At the r²SCAN level, Ti5Pt2C4 (R-3m) shows a ΔH$_f$ of -0.9 eV atom⁻¹.
At the r²SCAN level, Fe$_9$Al$_2$B$_9$ (#63) shows a ΔH$_f$ of -0.3 eV atom⁻¹.
According to r²SCAN+rVV10, Cd$_3$SbI$_3$ (#36) has a ΔH$_f$ of -0.4 eV atom⁻¹.
At the r²SCAN+D4 level, AgTe (#59) shows a ΔH$_f$ of 0.0 eV atom⁻¹.
According to r²SCAN, SrMgCl$_4$ (#88) has a ΔH$_f$ of -2.5 eV atom⁻¹.
At the optB86b-vdW level, Y$_3$O$_3$(OH)Se (#166) shows a ΔH$_f$ of -3.0 eV atom⁻¹.
According to HSE, Pb15RhS32 (I4) has a ΔH$_f$ of -0.3 eV atom⁻¹.
At the r²SCAN level, Y4GaN3 (P63/mmc) shows a ΔH$_f$ of -1.6 eV atom⁻¹.
According to r²SCAN+rVV10, Hg2Zn2Se3S (C2) has a ΔH$_f$ of -0.5 eV atom⁻¹.
At the r²SCAN+rVV10 level, ordered Hg$_{0.3125}$Cd$_{0.6875}$P$_2$ (#1) shows a ΔH$_f$ of -0.1 eV atom⁻¹.
At the r²SCAN level, Fe$_2$Rh$_3$Al (#164) shows a ΔH$_f$ of -0.5 eV atom⁻¹.
At the r²SCAN level, Li$_2$MgAl$_{20}$ (#65) shows a ΔH$_f$ of 0.0 eV atom⁻¹.